| Formula | Symmetry | Case | Functional | Remark | Surface energy [J/m²] |
|---|---|---|---|---|---|
| Ca2Rh2Sb (010) surface | C2/c, monoclinic | t_film = 11.3 Å | HISS | doubtful: it includes the strain energy of another functional's geometry | 1.1 |